## orthorhombic CdMg3O4 (#31), (0 1 0) facet
DFT-r2SCAN results
γ_surf: 1.23 J/m2

## monoclinic WYN3 (#15), (2 2 -1) facet
DFT-r2SCAN results
remark: perhaps lowered by a distortion
γ_surf: 1.31 J/m2

## orthorhombic CdBiO2Br (#38), (0 1 5) facet
r2SCAN+D4 results
γ_surf: 0.52 J/m2

## trigonal HfBeN2 (#156), (01-11) facet
DFT-r2SCAN results
remark: may be polar
γ_surf: 1.44 J/m2

## Ca2VWO6 (P21/c), (11-1) surface
r2SCAN+U results
γ_surf: 1.44 J/m2

## tetragonal TaHf4N5 (#87), (1 0 0) facet
DFT-r2SCAN results
γ_surf: 2.06 J/m2

## orthorhombic Al3Pd (#63), (1 1 2) facet
DFT-r2SCAN results
γ_surf: 1.05 J/m2

## orthorhombic Sr2SiO4 (#62), (0 1 0) facet
DFT-r2SCAN results
γ_surf: 0.98 J/m2

## hexagonal Nb2Hf3Si3 (#193), (10-12) facet
DFT-r2SCAN results
γ_surf: 2.29 J/m2

## rhombohedral AcSrS2 (#166), (10-17) facet
DFT-r2SCAN results
γ_surf: 0.70 J/m2

## tetragonal SnPbCa2Te4 (#123), (0 0 1) facet
r2SCAN+rVV10 results
γ_surf: 0.40 J/m2

## pyrochlore Y2Hf2O7 (Fd-3m), (111) surface
DFT-r2SCAN results
remark: may be polar
γ_surf: 1.60 J/m2

## tetragonal NbLaO4 (#88), (1 1 2) facet
DFT-r2SCAN results
γ_surf: 1.01 J/m2

## rhombohedral TaBiCaSrO6 (#146), (02-21) facet
DFT-r2SCAN results
γ_surf: 1.04 J/m2

## orthorhombic Au4CuK (#65), (1 3 1) facet
DFT-r2SCAN results
γ_surf: 0.79 J/m2

## monoclinic Ba5O9 (#12), (0 1 0) facet
DFT-r2SCAN results
γ_surf: 0.48 J/m2

## cubic Zn4Ir3Ni (#229), (3 1 0) facet
DFT-r2SCAN results
γ_surf: 2.19 J/m2

## trigonal SnTlSbO6 (#149), (2-1-12) facet
DFT-r2SCAN results
γ_surf: 1.14 J/m2

## hexagonal GaCo3Lu2 (#194), (0001) facet
DFT-r2SCAN results
γ_surf: 1.64 J/m2

## Sr3LaTi4O12 (Im-3), (310) surface
DFT-r2SCAN results
γ_surf: 1.49 J/m2

## RbPa2P3 (P-3m1), (0001) surface, another cut
DFT-r2SCAN results
γ_surf: 0.79 J/m2

## cubic Cs3SbSe3 (#198), (3 1 0) facet
r2SCAN+rVV10 results
remark: perhaps lowered by a distortion
γ_surf: 0.29 J/m2

## Li2AgSbS4 (I-42m), (001) surface
DFT-r2SCAN results
γ_surf: 0.43 J/m2

## monoclinic SF8 (#15), (2 0 -1) facet
r2SCAN+rVV10 results
γ_surf: 0.11 J/m2

## tetragonal In6Tl5KSe12 (#125), (1 1 0) facet
r2SCAN+rVV10 results
γ_surf: 0.38 J/m2

## orthorhombic In3AsSe3 (#31), (0 0 1) facet
r2SCAN+rVV10 results
γ_surf: 0.59 J/m2

## hexagonal Pd3Ti (#194), (0001) facet
DFT (LDA) results
γ_surf: 1.94 J/m2

## Lu2Mg3Pb3 (P63/mcm), (10-12) surface
DFT-r2SCAN results
γ_surf: 0.67 J/m2

## trigonal Sn3Ca2SrTe6 (#164), (0001) facet
r2SCAN+rVV10 results
γ_surf: 0.41 J/m2

## tetragonal ZrPb2O6 (#136), (1 1 0) facet
DFT-r2SCAN results
γ_surf: 0.99 J/m2

## hexagonal OsLaSiH2 (#194), (20-23) facet
DFT-PBEsol results
γ_surf: 1.37 J/m2

## Ba4CuZn3Si19 (R3c), (10-14) surface
DFT-r2SCAN results
γ_surf: 0.91 J/m2